Computed values

Within PBEsol ΔSCF on r2SCAN+rVV10 geometries, a surface Ti atom (bonded to 5 O, and to N of the adsorbate; 0.7 Å below the adsorbate-free surface's top heavy atom) beside intact adsorbed N2H4 on pristine (101) facet of anatase TiO₂ (coverage = 0.86/nm2) (remark: less sure, as electrons probably drifted into a level that the hole pulls down; less sure for a transition metal in a compound) is found to have a core-level Ti 2p3/2 binding-energy shift (relative to the substrate's own line) of -0.15 eV.